Calculated properties

hexagonal RuGe in P6/mmm, on the lattice of FeGe | r2SCAN | mean NN distance 2.498 Å | Ru-site bond length averaged over the 10 nearest neighbours 2.500 Å
tetragonal Pb2SnO4 (lead-tin yellow type I) in I4/mmm, on the lattice of Ba2SnO4 | HSE06 | mean NN distance 2.222 Å | Pb-site bond length averaged over the 9 nearest neighbours 2.864 Å